Pt2AgGa2 in P4/mbm, (100) surface, 3.7 Å film | PET-MAD-S 1.6 (machine-learned potential) | surface energy 1.45 J/m²